compound	space group	case	method	remark	result	measured
monoclinic HfNiSi3	P2/m	+1.6% biaxial strain in the (100) plane	DFT-LDA	-	density of states within about 0.2 eV of the Fermi energy 0.205 states/eV per atom	-
hexagonal Hf3PdCoPtAl3	P-6	-	LAK	-	density of states within about 0.2 eV of the Fermi energy 0.384 states/eV per atom	-
TiMo3	R-3m	+1.5% biaxial strain in the (11-20) plane	DFT (PBEsol)	-	density of states within about 0.2 eV of the Fermi energy 0.807 states/eV per atom; mean carrier speed at the Fermi energy 5.283 10⁵ m/s; elastic strain energy 6.859 meV atom⁻¹; avg. in-plane stress (+ = tension) 4.891 GPa	-
orthorhombic SbTe3	Cmcm	-	vdW-DF-cx	-	density of states within about 0.2 eV of the Fermi energy 0.580 states/eV per atom	-
tetragonal RuAu3Al4	P4/mmm	-	LDA (VWN)	-	density of states within about 0.2 eV of the Fermi energy 0.410 states/eV per atom	-
TaTi2Se4Te2	P3m1	+1% biaxial strain in the (0001) plane	rev-vdW-DF2	doubtful: the average over energy may be far from the value at the Fermi level itself, and can even change the other way	density of states within about 0.2 eV of the Fermi energy 0.840 states/eV per atom	-
δ-Pd2Al3	P-3m1	+2.25% shear strain between [0001] and [11-20]	DFT (PBEsol)	-	density of states within about 0.2 eV of the Fermi energy 0.232 states/eV per atom; elastic strain energy 1.638 meV atom⁻¹; σ_shear 1.490 GPa	-
cubic manganese aluminum	Pm-3m	-	DFT-LDA	-	density of states within about 0.2 eV of the Fermi energy 1.080 states/eV per atom; mean carrier speed at the Fermi energy 2.770 10⁵ m/s; spin polarization near the Fermi level -82.46 %; highest spin moment of any atom 1.677 Bohr magnetons	MnAl (τ, P4/mmm): ordered moment 1.94 μB (for Mn)
trigonal TiMoTaC3	P3m1	at 4 GPa	vdW-DF3-opt2	-	density of states within about 0.2 eV of the Fermi energy 0.394 states/eV per atom	-
hexagonal Hf2AlC	P6_3/mmc	on the lattice of Ta2AlC	optB88-vdW	-	density of states within about 0.2 eV of the Fermi energy 0.351 states/eV per atom	-
tetragonal V3Mn2Al	P4/mmm	-	hybrid DFT (HSE06)	-	density of states within about 0.2 eV of the Fermi energy 0.514 states/eV per atom	-
cubic Pt3Al	Pm-3m	-1% biaxial strain in the (111) plane	optB88-vdW	-	density of states within about 0.2 eV of the Fermi energy 0.701 states/eV per atom; mean carrier speed at the Fermi energy 3.820 10⁵ m/s; elastic strain energy 3.859 meV atom⁻¹; avg. in-plane stress (+ = tension) -4.138 GPa	-
rhombohedral K3RbPbP2	R3m	-	rSCAN	-	density of states within about 0.2 eV of the Fermi energy 1.029 states/eV per atom	-
Hf4Ni3Co	Pmmm	-	DFT (PBEsol)	-	density of states within about 0.2 eV of the Fermi energy 0.938 states/eV per atom	-
SrMg2Au2In2	R-3m	-	rSCAN	-	density of states within about 0.2 eV of the Fermi energy 0.370 states/eV per atom	-
Zr2Ag2In3Sn	Fmmm	-	WC	-	density of states within about 0.2 eV of the Fermi energy 0.374 states/eV per atom	-